Crystal & System & Functional & Contribution of nitrogen 2p atomic orbitals to the molecular orbital holding the excess electron in the relaxed anion [%] & Contribution of oxygen 2p atomic orbitals to the molecular orbital holding the excess electron in the relaxed anion [%] & Contribution of carbon 2p atomic orbitals to the molecular orbital holding the excess electron in the relaxed anion [%] & Contribution of iridium 5d atomic orbitals to the molecular orbital holding the excess electron in the relaxed anion [%] & Share of the attached electron's orbital in the relaxed anion not accounted for by the isolated atoms' occupied shells [%] & r.m.s. radius of the attached electron's orbital in the geometry-optimised anion [Å] \\
\hline
gaseous Ir(CO)3(NO) & name: tricarbonyl(nitrosyl)iridium & ωB97M-V//ωB97X-D3(BJ) & 39 & 31 & 14 & 9 & 5 & 2.0 \\